Task: estimate the DFT (r2SCAN) result for the (110) surface of TaCrMn (space group Imma) (ending in Ta over CrMn and, on the other side, ending in CrMn over Ta).
Answer: avg. surface energy γs 2.84 J m-2 and average isotropic surface stress (positive = tensile) -0.7 N/m

Task: estimate the r2SCAN+rVV10 result for the (10-12) surface of SrMn2Sb2 (space group P-3m1) (ending in Sb over Mn).
Answer: average surface stress (fxx + fyy)/2 (positive in tension) -0.2 N/m

Q: What does r2SCAN+rVV10 give for the (0001) surface of rhombohedral Zn2GaCr3Te8 (space group R-3m) (outermost layer a half layer of Ga, subsurface Zn)?
A: The local magnetic moment of the topmost Cr atoms is 3.13 Bohr magnetons.

Q: What does r2SCAN with HSE06 band edges give for interstitial O in BaBe2Si2O7 (space group Pmn21)?
A: The number of unpaired electrons (q = +2) is 0.00, the number of unpaired electrons (q = +1) is 1, the number of unpaired electrons (q = 0) is 0.00, the number of unpaired electrons (q = -1) is 1 and the number of unpaired electrons (q = -2) is 0.00.

Q: What does hybrid DFT (HSE06) give for the (100) surface of monoclinic Ga2AlVO6 (space group C2/c) (outermost layer Ga, subsurface O, from the bulk band edges)?
A: The VBM depth below vacuum is 7.22 eV.

Q: What does r2SCAN+rVV10 with HSE06 band edges give for substitutional F on the S site (FS) in NbS3-I (space group P-1) (lattice site 2i, frac. coords [0.04, 0.13, 0.84])?
A: The ε(+1/0) − Ev is 0.43 eV, the Ec − ε(+1/0) is 0.66 eV, the ε(0/−1) − Ev is 0.78 eV and the Ec − ε(0/−1) is 0.31 eV.

Task: estimate the r2SCAN+U+rVV10 result for the (20-1) surface of Rb2WCl6 (space group C2/m) (ending in RbCl3 over W).
Answer: theoretical Eg(surface) 1.64 eV

Task: estimate the hybrid DFT (HSE06) result for interstitial N diffusion in β-Ga2O3 (singly positive, unpaired electrons: 2) (remark: If the spin changes on the way, to 0 unpaired electrons, the barrier in r2SCAN could be as low as 1.16 eV, or lower if opposite spins part; If the spin changes on the way, to 0 unpaired electrons, the barrier in HSE06 could be as low as 1.17 eV, or lower if opposite spins part; In r2SCAN, in the smaller cell, this record's own spin lies at only 1.11 eV at the highest saddle of the path with 0 unpaired electrons).
Answer: E_mig along [0 1 0] 2.11 eV

Q: What does r2SCAN with HSE06 band edges give for substitutional Mg on the Ga site (MgGa) in α-AgGaO2?
A: The ε(0/−1) − Ev is 0.09 eV and the Ec − ε(0/−1) is 1.93 eV.

Task: estimate the hybrid DFT (HSE06) result for the Sb–Zn complex (SbSn–ZnSn) in rutile SnO2.
Answer: total spin moment for q = +2 3 Bohr magnetons, total spin moment for q = +1 2 Bohr magnetons, total spin moment for q = 0 1 Bohr magnetons and total spin moment for q = -1 0 Bohr magnetons

Q: What does r2SCAN+rVV10 give for the (010) surface of monoclinic HgZn2Te3 (space group Cc) (outermost layer HgZnTe2, subsurface Te, from the bulk band edges)?
A: The E_vac − E_CBM is 4.32 eV.

Task: estimate the r2SCAN+rVV10 result for the (100) surface of Gd3MnI3 (space group P21/m) (ending in I over I and Gd).
Answer: surface energy σ 0.24 J m-2

Q: What does hybrid DFT (HSE06) give for a random solid solution of CuAl0.9Sc0.1O2 (space group P6_3/mmc)?
A: The band gap from the valence band maximum to the conduction band edge near k = (0.47, 0, 0) is 3.70 eV.

Task: estimate the hybrid DFT (HSE06) result for the (10-10) surface of hexagonal Cs3Cr2Cl9 (space group P6_3/mmc) (outermost layer a half layer of Cs, subsurface Cl, from the bulk band edges).
Answer: VBM depth below vacuum 7.19 eV

Q: What does DFT (r2SCAN) give for the (111) surface of cubic TbCu4Au (space group F-43m) (outermost layer 3 Cu, subsurface Au and, on the other side, outermost layer Tb, subsurface Cu)?
A: The avg. surface energy γs is 1.51 J m-2 and the average isotropic surface stress (positive = tensile) is 1.9 N/m.

Task: estimate the DFT (r2SCAN) result for a neutral As vacancy in ZrRuAs (space group P-62m) (site 1a at 0 0 0, As-rich).
Answer: unrelaxed formation energy E_f 2.87 eV and net moment change 0.0 Bohr magnetons

Task: estimate the DFT (r2SCAN) result for substitutional Sn on the Al site (SnAl) in alpha-Al2O3 (space group R-3c).
Answer: ε(+1/−1) − Ev 5.05 eV

Q: What does DFT (r2SCAN) give for SrCuSeF (space group P4/nmm)?
A: The distance to the convex hull is 0.0 meV/atom, the energy of cohesion is 4.53 eV atom⁻¹ and the density is 5.70 g/cm3.

Q: What does DFT (r2SCAN) give for the (100) surface of monoclinic CuAuSe4 (space group P2_1/m) (outermost layer Cu, subsurface Se)?
A: The surface energy σ is 0.40 J m-2.

Task: estimate the r2SCAN+U result for the (010) surface of orthorhombic Ba4MnTaO8 (space group Cmmm) (outermost layer Ba2O2, subsurface MnTaO4, from the bulk band edges).
Answer: E_vac − E_CBM 1.01 eV

Q: What does DFT (r2SCAN) give for the (100) surface of tetragonal ordered Hf0.5Zr0.5O2 (space group P4/nbm) (outermost layer 2 O, subsurface HfZr)?
A: The Δz of surface O (positive away from the slab center) is -0.11 Å.

Q: What does r2SCAN with HSE06 band edges give for substitutional Be on the B site (BeB) in rhombohedral RbZn2(BO3)Cl2 (space group R32) (at the chemical potential limit most favorable to the defect) (remark: further charges may be stable)?
A: The formation energy at the VBM for charge state +1 is 3.04 eV, the formation energy at the VBM for charge state 0 is 2.18 eV and the formation energy at the VBM for charge state -1 is 4.28 eV.

Task: estimate the DFT (r2SCAN) result for the (001) surface of orthorhombic Sc3PN (space group Cmcm) (outermost layer a half layer of ScP, subsurface Sc).
Answer: vacuum work function 3.31 eV

Q: What does DFT (r2SCAN) give for the (001) surface of monoclinic KHTeOF4 (space group P2_1) (outermost layer O, subsurface HF)?
A: The surface energy σ is 0.17 J m-2.